CaO9Pb2Zr3 (space group P4mm, no. 99), -1.5% isotropic strain within the (001) plane / revTPSS / theoretical minimum direct energy gap: 3.312 eV